compound & symmetry & system & theory & remark & result \\
\hline
Y$_{4}$S$_{3}$O$_{3}$ & Pnc2, #30 & - & DFT (LDA) & doubtful: it includes the strain energy of another functional's geometry & energy of mixing from Y2O3 and Y2S3 in the Pbcn structure 160.7 meV/atom \\
Mg$_{2}$Sc$_{2}$AlGaO$_{8}$ & Pm, #6 & - & SevenNet-l3i5 (machine-learned potential) & - & transverse speed of sound in a polycrystal 4.178 km/s; elastic Debye temperature 619.7 K \\
Al2SiO5 & Pnnm & neutral Al vacancy (6-fold site), 32-atom cell, from the pure elements & DFT-PBE & - & defect formation energy 11.91 eV \\
In$_{6}$AsP$_{2}$Sb$_{3}$ & P31m, #157 & (10$\bar{1}$0) face, 20.1 Å thick film & DFT-PBE & - & ionization potential 4.52 eV \\
GaGe$_{2}$SbTe$_{5}$ & P3m1, #156 & neutral point defect F$_{\mathrm{i}}$, 36-atom supercell, elemental reference states & DFT (LDA) & doubtful: it includes the strain energy of another functional's geometry & defect formation energy -3.10 eV \\
Al2GaInN4(11-20) surface & P3m1 & 4.8 Å film & DFT-PBEsol & - & electron affinity 4.29 eV \\
RbTiPBr$_{2}$ & P$\bar{6}$m2, #187 & (11$\bar{2}$0) face, 4.2 Å thick film & DFT-PBEsol & - & surface energy 0.21 J/m² \\
NbReSi & P-62m & (10-10) surface, 17.9 Å film & AM05 & - & density of states within about 0.2 eV of the Fermi level 0.558 states/eV per atom \\
Sn$_{2}$Pb$_{2}$Ge$_{4}$SeS$_{7}$ & Cm, #8 & - & optB86b-vdW & - & hole mass (harmonic mean over directions) 0.685 m_e \\
Te$_{5}$Se$_{7}$ & P1, #1 & neutral point defect Vac$_{\mathrm{Se}}$ (site 5 of 7), supercell size: 36 atoms & DFT-PBEsol & - & theoretical widest gap near the Fermi level 0.241 eV; theoretical gap between filled and empty levels 0.000 eV \\
CuAu-ordered Ga$_{2}$SbAs & - & - & PBE+D3 & - & bulk modulus 54 GPa \\
Mg$_{3}$ZnSnSiO$_{8}$ & R3m, #160 & - & DFT-PBEsol & - & shear modulus (Hill average) 70.64 GPa; Young's modulus (Hill average) 185.0 GPa; highest zone-centre vibration of the computed cell 770.4 cm⁻¹; energy of mixing from Mg4SnSiO8 and Zn4SnSiO8 in the F-43m structure -3.824 meV/atom; Poisson's ratio (Hill average) 0.309; longitudinal speed of sound in a polycrystal 7.396 km/s \\
InGaSSe & - & sheet & HSEsol & doubtful & ionization potential 6.65 eV \\
TiMoN$_{2}$ & P$\bar{6}$m2, #187 & (11$\bar{2}$0) face, 4.3 Å thick film & DFT-PBE & - & work function 3.87 eV \\
Cd3Zn2S2Se3 & Cm & - & DFT-PBE & - & lattice constant a 21.55 Å; lattice constant b 4.163 Å; lattice constant c 5.932 Å; density 4.986 g/cm³; mean distance to the nearest neighbour 2.466 Å; β of the conventional cell 105.7 ° \\
HfTiO$_{4}$ & Pnc2, #30 & - & DFT-PBE & - & highest zone-centre vibration of the computed cell 783.9 cm⁻¹ \\
Ti$_{2}$CO$_{2}$ & I$\bar{4}$m2, #119 & (100) face, 4.9 Å thick film & DFT-PBEsol & - & work function 4.36 eV \\
CuPt-ordered AlGaAs2 & R3m & (11-20) surface, 4.0 Å film & DFT-PBEsol & - & theoretical band gap 1.67 eV \\
LiCd & Fd$\bar{3}$m, #227 & (311) face, 7.8 Å thick film & DFT (LDA) & - & work function 3.77 eV \\
CdGeN$_{2}$ & - & (11$\bar{2}$0)-oriented film, ≈8-Å-thick layer with the outermost Cd substituted by Pb, indices in the ordered crystal's lattice basis & DFT-PBE & - & ionization potential 4.54 eV \\
Ba$_{2}$SbVO$_{6}$ & P4/mmm, #123 & neutral point defect Cu$_{\mathrm{i}}$, supercell size: 30 atoms & DFT-PBE & - & density of states within about 0.4 eV of the Fermi level 0.300 states/eV per atom; spin polarisation near the Fermi level 79.22 %; net spin moment of the cell 4.687 μB; largest spin moment on one atom 1.226 μB \\
TiO$_{2}$-II & Pbcn, #60 & neutral point defect Li$_{\mathrm{i}}$, 24-site supercell, μ_Ti at the Ti-rich limit & PET-OMat-S+D3(BJ) (machine-learned potential) & - & defect formation energy -1.51 eV \\
SnSi$_{9}$ & Cm, #8 & neutral point defect Vac$_{\mathrm{Si}}$ (site 7 of 9), 30-site supercell, μ_Si at the Si-rich limit & MACE-MPA-0 (machine-learned potential) & doubtful: a label or description may not fit the structure that was computed & defect formation energy 2.58 eV \\
orthorhombic PbK2PCl & No. 65 & - & SevenNet-l3i5 (machine-learned potential) & doubtful: it relaxed to a cell whose proportions differ from the given one's by over 8% & lowest optical phonon at the zone centre (negative if imaginary) -56.82 cm⁻¹ \\